r2SCAN gives the (010) surface of Mg5Cu3Sb5 [Imm2] a work function of 4.54 eV. r2SCAN+rVV10 gives the (210) surface of AcRh [Pm-3m] a work function of 2.61 eV. r2SCAN predicts that monoclinic HfZr2(010) [Cm] has a work function of 4.17 eV. r2SCAN+rVV10 gives tetragonal BaRh2Sb2(001) [I4/mmm] a work function of 1.64 eV. r2SCAN gives monoclinic BaPdTl(11-2) [C2/m] a work function of 2.85 eV. r2SCAN predicts that the (101) surface of LaMgSi [Pnma] has a work function of 2.65 eV. r2SCAN gives tetragonal NaHf2Pd2(001) [I4/mmm] a work function of 2.14 eV. PBE predicts that the (001) surface of CsLu2In8 [P4/mmm] has a work function of 1.29 eV. r2SCAN predicts that rhombohedral Li2Ca3Rh7(01-12) [R-3m] has a work function of 3.52 eV. PBE predicts that the (310) surface of La2Ru [I4/mcm] has a work function of 2.59 eV. r2SCAN predicts that the (011) surface of BaRh2 [Imma] has a work function of 1.99 eV. r2SCAN+rVV10 gives monoclinic OsGe2(110) [C2/m] a work function of 4.84 eV.